DFT results

CeNi2Si2 (I4/mmm)
functional: r2SCAN meta-GGA
reflectivity (450 nm): 34 %
reflectivity (550 nm): 43 %
reflectivity (633 nm): 54 %
reflectivity (650 nm): 55 %